Calculated properties

MACE-MPA-0 (machine-learned potential) gives HfZr2TiO8 in I-42m a lowest ω_opt(Γ) (< 0 if imaginary) of 89.11 cm-1.

PET-MAD-S 1.6 (machine-learned potential) gives MgZnO2 in Pmc21 (+3% strain along [100], no Poisson relaxation) a lowest ω_opt(Γ) (< 0 if imaginary) of 104.5 cm-1.

PET-OMat-S (machine-learned potential) gives Al3V3P8 in R3 a lowest ω_opt(Γ) (< 0 if imaginary) of 64.37 cm-1.

GGA-PBE gives Cs2Rb2Cl3Br in P4mm (+1.6% equibiaxial strain in (100)) a lowest ω_opt(Γ) (< 0 if imaginary) of 21.44 cm-1 and an average electronic part of the relative permittivity of 2.693.

r²SCAN+rVV10 gives HfTiS4 in P2/m a lowest ω_opt(Γ) (< 0 if imaginary) of 68.35 cm-1.

SevenNet-0 (machine-learned potential) gives a sheet of SnS (in the SnSe lattice) a lowest ω_opt(Γ) (< 0 if imaginary) of 51.58 cm-1.

vdW-DF-cx gives ScInGeS in P3m1 a lowest ω_opt(Γ) (< 0 if imaginary) of 80.00 cm-1.

GGA-PBE gives hexagonal diamond Sn in P63/mmc a lowest ω_opt(Γ) (< 0 if imaginary) of 29.83 cm-1.